orthorhombic B7PTa4 (Pmm2, orthorhombic), intermediate pair
functional: DFT (r2SCAN)
average DOS within approximately ±0.4 eV of the Fermi level: 0.335 states/eV per atom